DFT results

one oxygen atom introduced into the amorphous Ni50Zr50 structure, one cell, ground-state site, nearest neighbors Zr at 2.25, 2.32, 2.33, 2.33, 2.33 and 2.35 Å, without ZPE correction
functional: DFT-r2SCAN
remark: not checked against measurements; a site's energy may be too low, if the glass itself settled; a most stable site has a host atom moved to another place, and a lower one may have been missed; a learned potential made the glass
absorption energy per atom at the most stable site relative to triplet-state O2 gas: -5.57 eV